InN (P63mc) with Ge on 2.78% of the In sites (8.9×10²⁰ cm⁻³), periodic array of neutral dopants, at the undoped r2SCAN lattice, no spin-orbit coupling by LAK on r2SCAN geometries (remark: not checked against measurements) → number of conduction electrons per impurity atom 1
Zn2SnO4 (P4122) with 3.12% of the O sites occupied by Cl (1.5×10²¹ cm⁻³), neutral dopants in a periodic supercell, site with 3 Zn and 1 Sn neighbours, lattice fixed at the undoped host's r2SCAN values, site symmetry 1, without spin-orbit coupling by TASK on r2SCAN geometries (remark: not checked against measurements) → number of conduction electrons per impurity atom 1
AlAs (F-43m) with 6.25% of the Al atoms replaced by Si (1.4×10²¹ cm⁻³), neutral dopants in a periodic supercell, undoped r2SCAN lattice parameters, without SOC by TASK on r2SCAN geometries (remark: not checked against measurements) → number of conduction electrons per impurity atom 1
GaSb (F-43m) with Te on 3.12% of the Sb sites (5.5×10²⁰ cm⁻³), periodic array of neutral dopants, at the undoped r2SCAN+rVV10 lattice, no spin-orbit coupling by LAK on r2SCAN geometries (remark: not checked against measurements) → number of conduction electrons per impurity atom 1
BAs (F-43m) with 3.12% of the B atoms replaced by Si (1.1×10²¹ cm⁻³), neutral dopants in a periodic supercell, undoped r2SCAN lattice parameters, without SOC by r2SCAN (remark: not checked against measurements) → number of conduction electrons per impurity atom 1
lutetium-doped P6₃mc ZnO with 1.39% substitution on the zinc sublattice (5.9×10²⁰ dopant atoms/cm³), neutral dopants in a periodic supercell, undoped r2SCAN lattice parameters, without SOC by TASK on r2SCAN geometries (remark: not checked against measurements) → number of conduction electrons per impurity atom 1
anatase TiO2 (I41/amd) with a 6.25% W fraction on the Ti sublattice (1.8×10²¹ cm⁻³), neutral dopants in a periodic supercell, undoped r2SCAN lattice parameters, without SOC by r2SCAN (remark: not checked against measurements) → number of conduction electrons per impurity atom 2
β-Ga2O3 (C2/m) with Ta on 4.17% of the Ga sites (1.6×10²¹ cm⁻³), periodic array of neutral dopants, site beside 6 O, at the undoped r2SCAN lattice, site symmetry m, no spin-orbit coupling by TASK on r2SCAN geometries (remark: not checked against measurements; one dopant per cell can't show mixed charge states; dopant states pin the Fermi level, so the carrier count is an estimate) → number of conduction electrons per impurity atom 0.74
bulk InN (P63mc) in which tellurium occupies 6.25% of the nitrogen positions (impurity density 2.0×10²¹ cm⁻³), neutral dopants in a periodic supercell, undoped r2SCAN lattice parameters, without SOC by TASK on r2SCAN geometries (remark: not checked against measurements) → number of conduction electrons per impurity atom 1
AlP (F-43m) with S on 1.56% of the P sites (3.8×10²⁰ cm⁻³), periodic array of neutral dopants, at the undoped r2SCAN lattice, no spin-orbit coupling by r2SCAN (remark: not checked against measurements) → number of conduction electrons per impurity atom 1